First-principles data

compound; symmetry; theory; lattice constant a [Å]; lattice constant c [Å]
TaNbW2C3; #160; DFT (r2SCAN); 3.079; 30.17